{"formula": "Ge₃Si₃N₈", "sg": "Pm", "case": "(001)-plane biaxial strain: +0.75%", "xc": "DFT-LDA", "directionally averaged hole effective mass (harmonic mean) [m_0]": 1.111}